First-principles data

Calculations on the gas-phase ion-pair formation e⁻ + SnMe(NH2)2 → Sn(NH2)2⁺ + CH3⁻ + e⁻ with ωB97M-V//ωB97X-D3(BJ) (remark: not checked against measurements) yield a thermochemical threshold at 0 K of 9.29 eV.
With DD-r2SCAN, we obtain for the Al–vacancy pair (AlC–VC) in cubic diamond (C) (most stable geometry for each charge state) a (0/-1) level relative to the valence band maximum of 1.48 eV, a pressure coefficient of the energy separation from the VBM up to the (0/-1) level of 0 meV/GPa and a pressure coefficient of the (0/-1) transition level relative to the conduction band, as depth below the CBM of 6 meV/GPa.
Calculations on the reactant adduct in the vapor-phase protolysis step IrF₆ + N₂H₄ → Ir(NH₂NH)F₅ + HF (total spin 3/2) with ωB97X-D3(BJ) yield an entropy minus the summed entropies of the isolated reactants, all at 1 bar and 298 K of -119.9 J/(mol K), a r_F–H (extra reactant–reactant bond) of 1.58 Å, a MBO of the extra F–H bond between the two reactants of 0.13, a total Hirshfeld charge of the reactant 1 fragment of -0.62 e and an excess of spin-up over spin-down electrons on the first reactant's atoms of 2.00.
Calculations on gas-phase negative ion formation via e⁻ + GaBr₂ → GaBr + Br⁻ with r2SCAN-D4//ωB97X-D3(BJ) (remark: not checked against measurements) yield a thermochemical threshold at 0 K of -1.53 eV.
With r2SCAN + a Boltzmann size-effect model, we obtain for orthorhombic PdSi ((111)-oriented single crystal, current in the (111) plane at 90° to [11̄0], completely diffuse boundary scattering at the surfaces) (remark: not checked against measurements; its bulk resistivity comes from a calculation that missed its lab check) a square-wire resistivity at 295 K and 5 nm linewidth of 48.4 μΩ-cm, a square-wire resistivity at 295 K and 10 nm linewidth of 31.7 μΩ-cm and a square-wire resistivity at 295 K and 20 nm linewidth of 23.5 μΩ-cm.
With r2SCAN meta-GGA, we obtain for an O atom (neighbours Zn at 1.92 Å (which has 4 O), Zn at 2.00 Å (5 O), In at 2.02 Å (4 O); 2.41 Å from the defect) at an O vacancy holding one H (charge -1; as H on metal; the missing O was bonded to 1 Ga and 2 Zn; nearest metals Ga at 1.5 Å, Zn at 1.7 Å, Zn at 1.8 Å, Zn at 2.7 Å and Ga at 3.3 Å) in a-InGaZnO (In:Ga:Zn = 1:3:6) (remark: such values missed their lab check; a learned potential made the glass; metals trap two of the electrons, and in HSE06 such forms are almost never as stable as charge +1) a ¹⁷O QCC (C_Q) of -4.97 MHz and an EFG tensor asymmetry of 0.76.
With optB88-vdW//r2SCAN+rVV10, we obtain for tetrakis(dimethylamido)hafnium adsorbed on a full inhibitor layer of acetylacetone (enol) (bound by Hacac → C5H7O2* + ½ H2; 3.4 per nm²) on pristine TiN(100) (1.78 nm² surface unit cell) (remark: not checked against measurements; its electronic state is in doubt) a ΔE_ads for the molecularly adsorbed state (negative = stable) of -0.90 eV.
With PBEsol ΔSCF on r2SCAN+rVV10 geometries, we obtain for a P atom (bonded to 3 Ru of the surface) of reacted PCl3 (split into P (on Ru) and 3 × Cl (on Ru)) on clean (0001) surface of ruthenium (adsorbed at an areal density of 0.99/nm²) (remark: its lab check passed, but had no case like this; other products may be lower) an EB(P 2p3/2) (EF = 0, calibrated to one experimental line) of 128.39 eV.
With HSE06-D3(BJ)//r2SCAN+rVV10, we obtain for the reaction Hf* + 4 F* + 4 Hacac(g) → Hf vacancy + Hf(acac)4(g) + 4 HF(g) at a top Hf atom (originally bonded to 5 F and 1 O) on amorphous HfO₂ film surface carrying 6.7 fluorine atoms per nm² (surface unit cell of 1.19 nm²) (remark: r2SCAN+rVV10 missed its lab check on which materials etch; one patch of a glass that a learned potential made; the surface is metastable, as it has a lower form) an overall reaction energy, normalized per atom removed of 4.04 eV.
Calculations on the reaction O-H* + Hf(NO3)4 → O-Hf(NO3)3* + HNO3 at a full inhibitor layer of acetic acid (bound by AcOH + OH* → C2H3O2* + H2O; 3.4 per nm²), less one molecule per cell, on a-SiO₂ with an OH site density of 4.1 sites/nm² (1.45 nm² supercell, gas pressure 10 Pa) with transition-state theory on rev-vdW-DF2//r2SCAN+rVV10 (remark: not checked against measurements; one patch of a glass that a learned potential made; the slab has a lower form; with estimated vibrations) yield an activation energy for reaction out of the adsorbed state from the Arrhenius equation at 250 °C of 0.80 eV, a log10[k(250 °C)/s⁻¹] for the adsorbed precursor state reacting of 5.4, a log kb (base 10, backward reaction, s⁻¹) at 250 °C of 12.9 and a log10 of the reaction probability per impingement at T = 250 °C of -3.1.
Calculations on an isolated pair of neutral Si and Sc atoms (lowest electronic state found, head-on collision, by centre-of-mass energy) with scalar-relativistic PBE0 (remark: not checked against measurements) yield a distance of closest approach at 1 eV of 1.774 Å, a distance of closest approach at 3 eV of 1.659 Å, a distance of closest approach at 10 eV of 1.438 Å, a distance of closest approach at 30 eV of 1.198 Å, a distance of closest approach at 100 eV of 0.937 Å and a distance of closest approach at 300 eV of 0.668 Å.
With r2SCAN+rVV10//rev-vdW-DF2, we obtain for the reaction cyclo[CH2CH2CH2CHCH]* → cyclo[CH2CH2CHCHCH]* + H* on Si-terminated MnP-type RhSi(011) (axes b < a < c) (remark: the same calculation in rev-vdW-DF2 missed its lab check) a transition-state energy relative to the adsorbed reactant of 0.71 eV and a transition-state energy relative to the gas-phase reactant of -0.51 eV.
Calculations on the reaction Cu(dmap)2* + H* → Cu(dmap)* + Hdmap* on Cu(111) (Hdmap: 1-dimethylamino-2-propanol, dmap: 1-dimethylamino-2-propoxide) with harmonic transition-state theory on optB88-vdW//rev-vdW-DF2 (remark: the same calculation in rev-vdW-DF2 missed its lab check on barriers; the saddle is only one stage's, and another may be higher; DFT didn't follow the whole path) yield a base-10 logarithm of the per-site forward rate constant in s⁻¹ at 200 °C and unit coverages of 5.6, a base-10 logarithm of the per-site forward rate constant in s⁻¹ at 300 °C and unit coverages of 7.0, a base-10 logarithm of the per-site forward rate constant in s⁻¹ at 400 °C and unit coverages of 8.0 and a log₁₀(k_−1/s⁻¹), reverse step, per site with θ = 1 for each reacting adsorbate, T = 300 °C of 6.4.
With LAK on r2SCAN geometries, we obtain for an In atom (bonded to 6 O; 2.16 Å from the defect) at an O vacancy (charge +2; the missing O was bonded to 2 In and 1 Ga; nearest metals In at 2.1 Å, In at 2.2 Å, Ga at 2.2 Å, In at 3.2 Å and In at 3.9 Å) in amorphous In-Ga-Zn oxide (In:Ga:Zn = 4:1:1) (remark: such values missed their lab check, which had only other elements; a learned potential made the glass) a quadrupole coupling constant C_Q of ¹¹⁵In of 202 MHz.
With optB88-vdW//rev-vdW-DF2, we obtain for Cp adsorbed on Ir(111) (remark: the same calculation in rev-vdW-DF2 missed its lab check) a formation energy ΔEf with respect to gaseous CH₄ and H₂ of 3.80 eV.
Calculations on the gas-phase dissociative electron attachment e⁻ + GaH(OMe) → Ga(OMe) + H⁻ with ωB97M-V//ωB97X-D3(BJ) (remark: not checked against measurements) yield a thermochemical threshold at 0 K of 0.22 eV.
With r2SCAN+rVV10, we obtain for polar orthorhombic (Pca21) Hf0.5Zr0.5O2 with Al on 6.25% of the cation sites and compensating vacancies on 1.56% of the O sites ((001) film at -2% biaxial strain, one quasi-random Hf15Zr15Al2O63 cell, uniform polarization reversal with oxygen crossing the cation planes, through Pbcm) a VTS per cation of 32.00 Å^3 and a calculated E_gap (at the transition state) of 3.7 eV.
Calculations on SrIrIn₄ [Pmma, no. 51] (r2SCAN-optimized geometry with lattice parameters b < c < a) with HSE06 + Boltzmann transport with a constant mean free path (remark: the same calculation in r2SCAN missed its lab check) yield an ordinary Hall coefficient for B ∥ a and ωcτ ≪ 1 at 295 K (RH < 0 for electrons) of 8.18 ×10⁻¹⁰ m³/C, an initial slope dρ_H/dB of the ordinary Hall resistivity for B ∥ b at 295 K (negative if electron-like) of 4.67 ×10⁻¹⁰ m³/C, an ordinary Hall coefficient R0 in the low-field limit (T = 295 K, H ∥ c, negative for electrons) of 10.0 ×10⁻¹⁰ m³/C and a 295 K ordinary Hall coeff. (low field, avg. over directions, − for electrons, + for holes) of 7.63 ×10⁻¹⁰ m³/C.
With ωB97M-V//ωB97X-D3(BJ), we obtain for the gas-phase dissociation BMe2(O2CH)⁻ → BMe2⁻ + O2CH (remark: not checked against measurements; the ion is at best metastable) an energy of dissociation at 0 K of 5.53 eV.
With r2SCAN+rVV10, we obtain for wurtzite Al0.75Sc0.25N with Y on 16.7% of the cation sites ((0001) film at -1% biaxial strain, one quasi-random Al28Sc12Y8N48 cell, lowest unconstrained path found for polarization reversal in 48 formula units) a VTS per cation of 25.14 Å^3, a c/a ratio at the saddle point of 1.589 and a calculated E_gap (at the transition state) of 3.1 eV.
With DFT-LDA, we obtain for wurtzite Al₀.₆₇Sc₀.₃₃N doped with 8.33% B on the cation sites ((0001) film, equibiaxial strain -1%, one SQS realization (Al₂₈Sc₁₆B₄N₄₈), single polarization domain) (remark: not checked against measurements) a piezoelectric stress constant e33 of 1.91 C/m², a piezoelectric stress constant e31 of -0.98 C/m², a piezoelectric stress constant e15 of -0.33 C/m² and a piezoelectric modulus e31,f of a laterally clamped film of -2.28 C/m².
With ωB97X-D3(BJ), we obtain for gaseous IrCl(OH)⁻ (triplet, anion of: chloro(hydroxo)iridium) an Ir–Cl distance of 2.274 Å, an Ir–O distance of 1.944 Å and a Cl-Ir-O bond angle of 178 degrees.
Calculations on interstitial H at the coincidence interface of B20 CoSi(001) with bcc Ta(110) (area per solute 1.15 nm², surface cell ratio 6:15, relative rotation 1°, residual Ta strain 2.7% / -3.2%) with r2SCAN meta-GGA (remark: not checked against measurements; an idealized interface, with no sites tried inside the Ta; the host has moments that may be an artifact; the interface was relaxed in a higher electronic state; the conductor would break within itself first) yield a ΔEFS of an interstitial solute, bulk CoSi site to CoSi fracture surface (negative if bound) of -1.29 eV.
Calculations on an O atom (bonded to 2 Ga and 1 Zn; 3.57 Å from the defect) at an O vacancy (charge 0; the missing O was bonded to 1 Ga and 2 Zn; nearest metals Ga at 1.5 Å, Zn at 1.7 Å, Zn at 1.9 Å, Ga at 2.7 Å and Ga at 2.7 Å) in a-InGaZnO₄ cooled at a rate of 270 × 10¹² K/s with LAK on r2SCAN geometries (remark: such values missed their lab check; a learned potential made the glass; includes a lasting rearrangement of the glass) yield a ¹⁷O QCC (C_Q) of 5.43 MHz.